Simulation summary

## a shorted capacitor of tetragonal (P4mm) PbTiO3 (001) between SrO-ended SrNbO3(001) electrodes, 17 cation planes thick, ending in TiO2, cubic perovskite SrNbO3 strained to fit the film, abrupt single-domain model
r2SCAN+rVV10 results
remark: the same calculation in HSE06 missed its lab check; sensitive to the k-mesh; carriers spilled into the film in r2SCAN+rVV10, so barriers and fields reflect a pinned band edge, not the interface
electron barrier (interface that the polarization points away from): -0.02 eV
electron barrier (interface that the polarization points toward): -0.52 eV
hole barrier (interface that the polarization points away from): 1.92 eV
hole barrier (interface that the polarization points toward): 2.43 eV

## a shorted capacitor of tetragonal (P4mm) BaTiO3 (001) between TiN(001) electrodes, 16 cation planes thick, ending in TiO2 below and BaO above, rock-salt TiN strained to fit the film, abrupt single-domain model, polarized toward the top interface
HSE06 band edges on the r2SCAN+rVV10 line-up results
remark: this method missed its lab check; the electrode is strained by up to 6.1%; carriers spilled into the film in r2SCAN+rVV10, so barriers and fields reflect a pinned band edge, not the interface
electron barrier (interface that the polarization points away from): 0.37 eV
electron barrier (interface that the polarization points toward): 0.18 eV
hole barrier (interface that the polarization points away from): 2.96 eV
hole barrier (interface that the polarization points toward): 3.15 eV

## wurtzite AlN(0001) film sandwiched between two Ta(110) electrodes under short-circuit boundary conditions, 8 cation layers thick, bcc Ta strained to match the film, abrupt interfaces, single domain
HSE06 band edges on the r2SCAN+rVV10 line-up results
remark: this method missed its lab check
electron barrier (interface that the polarization points away from): 2.16 eV
electron barrier (interface that the polarization points toward): 2.83 eV
hole barrier (interface that the polarization points away from): 3.53 eV
hole barrier (interface that the polarization points toward): 2.86 eV

## wurtzite Al0.67Sc0.33N(0001) film sandwiched between two Al(111) electrodes under short-circuit boundary conditions, 8 cation planes thick, ordered alloy with zigzag chains of the rarer cation, fcc Al strained to fit the film, abrupt single-domain model, with 1/3 N added for each outermost cation at its top interface, polarized away from the top interface
RPBE on r2SCAN+rVV10 geometries results
remark: the same calculation in HSE06 missed its lab check; an electrode reconstructed
electron barrier (interface that the polarization points away from): 0.73 eV
electron barrier (interface that the polarization points toward): 0.99 eV
hole barrier (interface that the polarization points away from): 2.29 eV
hole barrier (interface that the polarization points toward): 2.03 eV